DFT results

r2SCAN+rVV10 predicts that K6Li3Al3Sb2As4 (#15) has a formation energy with respect to competing phases of 9 meV/atom.
r2SCAN+rVV10 predicts that HfSnO4 (hafnium tin oxide) (#30) has a formation energy with respect to competing phases of 39 meV/atom.
r²SCAN gives MgTlAs (magnesium thallium arsenide) (#11) a formation energy with respect to competing phases of 23 meV/atom.
r2SCAN+rVV10 gives NaHf4Cu2Si4As2Se2Cl (I4/mmm) (remark: with spin-orbit coupling) a formation energy with respect to competing phases of 41 meV/atom.
r²SCAN gives CaMg7Si8As16 (#1) a formation energy with respect to competing phases of 29 meV/atom.
r2SCAN+U+rVV10 predicts that TlCu5O3 (thallium copper oxide) (#164) has a formation energy with respect to competing phases of 26 meV/atom.
r²SCAN gives Pd7Sc2Nb12Mo8Se8S32 (R3m) a formation energy with respect to competing phases of 59 meV/atom, a cohesive energy Ec of 5.02 eV atom⁻¹ and an electronic DOS g(EF) of 0.29 per eV per atom.
r²SCAN predicts that the V-Ni-Pt compound V2Ni2Pt (#71) has a formation energy with respect to competing phases of 59 meV/atom and an electronic DOS g(EF) of 0.80 per eV per atom.
r²SCAN predicts that Ru7Nb3O20 (ruthenium niobium oxide) (#35) has a formation energy with respect to competing phases of 35 meV/atom and an electronic DOS g(EF) of 0.27 per eV per atom.
r²SCAN predicts that Yb2AlTaO6 (ytterbium aluminum tantalum oxide) (#14) (remark: with spin-orbit coupling) has a formation energy with respect to competing phases of 47 meV/atom.
r²SCAN predicts that Mg8Al16O31 (magnesium aluminum oxide) (#160) has a formation energy with respect to competing phases of 61 meV/atom and a cohesive energy Ec of 6.05 eV atom⁻¹.
r²SCAN gives Li4Mg24Zn8Hf3O40 (#1) a formation energy with respect to competing phases of 95 meV/atom.